## amorphous Ga2O3, O atom (bonded to 3 Ga at 1.88 to 2.11 Å), defect-free, quenched sample 3
r2SCAN with semicore states results
remark: such values missed their lab check; a learned potential made the glass
¹⁷O NMR quadrupolar coupling parameter C_Q: 3.09 MHz

## gas-phase addition reaction of MoO2F2 with N2H4 giving MoO(NH2NH)(OH)F2
PBE0-D3(BJ)//ωB97X-D3(BJ) results
remark: not checked against measurements
enthalpy of activation at 298 K (singlet pathway, from separated reactants): 44.9 kJ/mol

## the aqueous reaction CH3C(O)OOH + SiH(SiH3)3 → CH3COOH + Si(OH)(SiH3)3, undissociated molecules at 1 mol/L in pure water, no explicit solvent
ωB97M-V/C-PCM//B3LYP-D4 results
remark: checked against only a few measurements
G(products) − G(reactants) at 25 °C: -390.6 kJ/mol

## (CH3)3CNH2 on EtCp-precovered Ru(0001) (1.9 EtCp/nm²), slab cell with a surface area of 1.59 nm²
rev-vdW-DF2 results
remark: this method missed its lab check on clean surfaces
adsorption energy ΔE_ads (exothermic negative): -1.09 eV

## InGaZnO4 (amorphous, quench rate = 3 K/ps), In atom (bonded to 6 O; to 5 O without the defect; 3.24 Å from the defect) at interstitial H (charge -1; as H on metal; nearest metals Ga at 1.7 Å, Zn at 1.8 Å, Ga at 2.5 Å, In at 2.9 Å and In at 3.2 Å)
HSE06 on r2SCAN geometries results
remark: such values missed their lab check, which had only other elements; a learned potential made the glass; usually not the lowest form at this charge
quadrupole coupling constant C_Q of ¹¹⁵In: 260 MHz

## SiHN(C(CH3)(NCH(CH3)2))(CH(CH3)2) adsorbed on the Cu(111) surface
rev-vdW-DF2 results
nearest-neighbour N_ads–Cu_surf distance: 2.10 Å
nearest-neighbour Si_ads–Cu_surf distance: 2.24 Å
nearest-neighbour H_ads–Cu_surf distance: 1.81 Å
longest C-C bond length in the adsorbate: 1.53 Å
longest carbon-nitrogen bond length in the adsorbate: 1.50 Å
adsorbate N–Si bond length: 1.77 Å

## dissociation step *Al(CH₃)Cl₂ → *AlCl₂ + *CH₃ on the (110) facet of Mo
harmonic transition-state theory on RPBE//rev-vdW-DF2 results
remark: no saddle, as the path falls straight to the products; a reactant or product has no intact minimum; further bonds break past the saddle
log10(k_rev/s⁻¹) at 300 °C, per site at unit coverages: 7.3

## A-La2O3, V_{O}, at the O site with 4 La neighbors (average distance 2.39 Å), spin moment 1 μB in the -1 charge state and 2 μB in the -2 charge state, with the -1 charge state in a metastable structure
HISS results
remark: one charge is never the lowest (negative U); the spin is unsure; this method missed its lab check
trap level E_t − E_v (-/2-): 5.45 eV
trap depth E_c − E_t (-/2-): 0.44 eV

## *CH3CH → *CH3C + *H on t-WSi2(112) (tetragonal phase, Si-terminated)
RPBE//rev-vdW-DF2 results
remark: not checked against measurements; the surface itself rearranges
surface reaction energy ΔE, each adsorbate in its own cell: -0.31 eV

## TiN(111) with θ(O) = 1 at the next N sites and θ(H) = 1/3 on top of the O, reaction O-H* + MoOCl4 → O-MoCl4(OH)*, in-plane cell area 0.93 nm²
r2SCAN+rVV10 results
d(H–O) of the new bond in the product: 0.97 Å
d(Mo–O) of the new bond in the product: 2.48 Å

## gas-phase reaction MgBr2 + NH3 → MgBr(NH2) + HBr
ωB97M-V//PBE0-D3(BJ) results
remark: not checked against measurements
enthalpy of reaction at 298 K: 136.8 kJ/mol
free energy change ΔG for the reaction at 298 K, 1 bar: 132 kJ/mol
free energy change ΔG for the reaction at 500 K, 1 bar: 128 kJ/mol
free energy change ΔG for the reaction at 700 K, 1 bar: 124 kJ/mol

## dissociative attachment of a free electron to an isolated OsH molecule to form Os⁻ and H
PBE0-D3(BJ)//ωB97X-D3(BJ) results
remark: not checked against measurements
thermodynamic threshold energy at 0 K: 1.61 eV

## non-crystalline In-Zn oxide of metal composition In:Zn = 1:2, O atom (bonded to 2 In and 2 Zn; 2.67 Å from the defect) at an O vacancy holding one H (charge -1; as H on metal; the missing O was bonded to 1 In and 2 Zn; nearest metals Zn at 1.8 Å, Zn at 2.0 Å, In at 2.2 Å, In at 3.2 Å and Zn at 3.3 Å)
DFT (r2SCAN) results
remark: such values missed their lab check; a learned potential made the glass; it may ionize in a larger cell; metals trap two of the electrons, and in HSE06 such forms are almost never as stable as charge +1
¹⁷O NMR quadrupolar coupling parameter C_Q: 2.13 MHz
EFG tensor asymmetry: 0.32

## amorphous SiO2 with 4.1 OH per nm², bis(cyclopentadienyl)dimethylhafnium adsorbed on a full inhibitor layer of (dimethylamino)trimethylsilane (bound by SiMe3(NMe2) + H* → SiC3H9* + C2H7N; 2.8 per nm²), 1.45 nm² cell
ωB97M-V//r2SCAN+rVV10 results
remark: not checked against measurements; one patch of a glass that a learned potential made; the slab has a lower form
non-dissociative adsorption energy (negative if bound): -0.71 eV

## rutile-structured TiO2 with Al-for-Ti and Cl-for-O substitutions (1 and 1, respectively, per 8-f.u. supercell), lowest-energy ordering found, stress-free Cm structure, ideal rutile setting with a ≤ b, clamped single-domain response at 0 K
DFT-PBEsol results
remark: the same calculation in r2SCAN+rVV10 missed its lab check; the cell is polar, so this may be a frozen ferroelectric's response; undoped rutile TiO2 comes out much too soft
mean static dielectric constant ε_0: 69.1
zero-frequency relative permittivity along a: 61.9
zero-frequency dielectric constant for E ∥ b: 61.9
static ε_r along c: 83.4

## removal of one neutral chlorine atom from BCl(NH3)⁺ in vacuum to leave B(NH3)⁺
ωB97M-V//ωB97X-D3(BJ) results
remark: not checked against measurements
D(0 K): 4.14 eV

## fluorinated m-HfO2(-111) with 18.3 F/nm², etch step *HfF4 + HCl(g) → *HfF4-Cl + H (on 1 O) (HCl splitting its H-Cl bond), bonded neighbors of one Hf in the initial state: O (1.96, 1.98, 2.22 Å), F (2.01, 2.05, 2.14, 2.34 Å), lateral cell area 1.31 nm²
r2SCAN+rVV10 results
remark: not checked against measurements; the surface is metastable, as it has a lower form
adsorption energy before reaction (negative if bound): -0.40 eV
reaction energy ΔE_r from the isolated reactants to the product: 0.64 eV

## TiSi2 [Cmcm], V_Ti-V_Si divacancy
r2SCAN + transition-state theory with r2SCAN vibrations results
remark: this method missed its lab check on diffusion in compounds; a lower path may exist
log10(D_defect,b / cm² s⁻¹) at 300 °C: -27.4

## amorphous 2:1:2 indium-gallium-zinc oxide, O atom (bonded to 1 In, 1 Ga and 2 Zn; to 1 In, 1 Ga and 1 Zn without the defect; 3.46 Å from the defect) at an O vacancy holding one H (charge +1; as H on metal; the missing O was bonded to 1 In and 2 Ga; nearest metals Ga at 2.1 Å, Ga at 2.4 Å, In at 2.7 Å, Zn at 3.2 Å and Zn at 3.2 Å)
DFT (r2SCAN) results
remark: not checked against measurements; a learned potential made the glass; without the cell's charged background, about 0.2 eV higher per unit of positive charge; with the core hole its sign may differ
O 1s XPS binding energy shift (initial-state approximation) referenced to the mean of all O sites in the defect-free film: 0.46 eV
defect-induced initial-state shift in the O 1s binding energy of the same atom: 0.96 eV

## the gas-phase reaction TiCl3(OEt) → TiCl2(OEt) + Cl
a collision-limit estimate on ωB97M(2)//PBE0-D3(BJ) results
remark: not checked against measurements
log₁₀ of the upper-bound high-pressure-limit rate coefficient in s⁻¹ at 200 °C: -26.0
log₁₀ of the upper-bound high-pressure-limit rate coefficient in s⁻¹ at 300 °C: -18.4
log₁₀ of the upper-bound high-pressure-limit rate coefficient in s⁻¹ at 400 °C: -13.1

## SiHOC(CH3)(CHC(CH3)(O)) adsorbed on Sc/Si-terminated ScSi(010) (axes c < a < b)
rev-vdW-DF2 results
remark: the program warned about an electronic state
Bader charge on the adsorbate (net): -1.86 e
work-function difference between the surface with and without the adsorbate, one adsorbate per 1.16 nm²: 0.47 eV
largest harmonic frequency of the adsorbed species: 3041 cm-1

## adsorbed C2H6 on a bare monoclinic ZrO2 (-111) surface, non-dissociative adsorption, θ = 0.75 nm⁻²
r2SCAN+rVV10 results
adsorbate binding energy E_b (more negative = stronger binding): -0.41 eV

## gaseous Ag(O2CH), name: (formato)silver
ωB97X-D3(BJ) results
center-to-ligand Ag-O separation: 2.303 Å
O–Ag–O interatomic angle: 58 °

## a-Al2O3 between two Mo(110) contacts (6.2 extra O/nm²), O atom (bonded to 3 Al at 1.77 to 2.07 Å; 1.7 Å from the defect's centre; 3.1 Å into the amorphous Al2O3 from the electrode's outer plane) at an O vacancy (3.9 Å into the amorphous Al2O3 from the electrode's outer plane) in a stack
PBEsol ΔSCF on r2SCAN geometries results
remark: atoms' shifts narrowly missed their lab check; one small model of the interface; the stack has a lower, rebuilt form; includes a wider rearrangement of the stack
O 1s core-level shift relative to the same atom in the defect-free structure: 1.16 eV
O 1s ΔBE, initial-state part (with defect minus without, same atom): 0.78 eV
screening part of the defect-induced O 1s core-level shift (same atom, with vs. without the defect): 0.38 eV

## SiC [P63mc], (0001) double Shockley stacking fault (6,2), 4H, Zhdanov sequence towards the Si face, 3% out-of-plane compression, work done against this fixed stress included
DFT (r2SCAN) results
remark: not checked against measurements
fault energy per unit area: -22.0 mJ/m²

## one Na atom on defect-free freestanding single-layer GaS
HSE06+rVV10 on r2SCAN+rVV10 geometries results
remark: the same calculation in r2SCAN+rVV10 missed its lab check
binding energy at the global-minimum site with respect to the free atom, positive if bound: 0.81 eV
E_TS (through-sheet penetration, free atom = 0): 1.51 eV

## AlIr [Pm-3m], Cl_{i}, most favorable position, Cl surrounded by 2 Al and 2 Ir atoms, with respect to Cl in gaseous Cl2
DFT (r2SCAN) results
remark: not checked against measurements; the real crystal is probably full of vacancies, unlike this ideal one; the small cell strains the interstitial, raising its energy
E_sol (no ZPE): 8.53 eV
heat of solution with zero-point correction: 8.60 eV

## orthorhombic Cu2GeSe3 [Imm2], r2SCAN structure, axes a < c < b
LAK results
remark: its Fermi surface is small, so slight doping could change this greatly; it has a gap, or nearly one, in some functional, so may be no metal
G/A (ballistic) across (001): 0.0351 ×10¹⁵ S/m²
G/A (ballistic) across (100): 0.0641 ×10¹⁵ S/m²
G/A (ballistic) across (010): 0.0217 ×10¹⁵ S/m²
G/A (ballistic) across (110): 0.0615 ×10¹⁵ S/m²
G/A (ballistic) across (101): 0.0567 ×10¹⁵ S/m²
G/A (ballistic) across (011): 0.0338 ×10¹⁵ S/m²

## zinc-blende GaAs [F-43m], (O_{As}–V_{Ga}) defect complex, charge 0, spin 1, about Cs symmetry, nucleus: Ga with 4 As at 2.44 to 2.47 Å, 2.44 Å from the atom with the most spin, mean of 2 alike
r2SCAN on HSE06 geometries results
remark: the isotropic part lacks core polarization; in a test radical the isotropic part was over 25% off the all-electron value
A_iso(⁶⁹Ga): -17.7 MHz
⁶⁹Ga anisotropic hyperfine parameter b (A∥ = a + 2b): 1.39 MHz

## gas-phase dissociative attachment (e + La(OH)3 → OH⁻ + La(OH)2)
r2SCAN-D4//ωB97X-D3(BJ) results
remark: not checked against measurements
thermodynamic threshold energy at 0 K: 3.41 eV

## SiH3 adsorbed on the hydrogen-terminated Si0.5Ge0.5(100) surface with a (2×1) dimer reconstruction and a single H on each dimer atom, non-dissociative adsorption, θ = 0.82 nm⁻²
HSE06-D3//r2SCAN+rVV10 results
remark: not checked against measurements; one random arrangement of the alloy; at best metastable, as a reacted form is lower in r2SCAN+rVV10; a bond of the surface opens
adsorbate binding energy E_b (more negative = stronger binding): -1.08 eV

## bare Rh(111) surface, N atom (in C6H18N3Sn; bonded to 2 C and Sn) of reacted Sn(NMe2)4 (split into C6H18N3Sn (on Rh) and C2H6N (on Rh)), at a coverage of 1.01/nm²
r2SCAN on r2SCAN+rVV10 geometries results
remark: other products may be lower; the hole is probably overscreened in this small cell; a charge-transfer final state, so the main line may lie higher
Bader atomic charge q(N) in the core-hole final state, hole charge counted: -1.18 e
Bader electrons gained by the adsorbate upon core-hole creation (overestimates the charge transfer): 0.80